Simulation summary

The neutral V$_\text{Te}$ defect (site 2 of 2) in a sheet of molybdenum(IV) telluride (calculated in a cell of 36 atoms) was studied in LDA, where its work function equals 4.7 eV.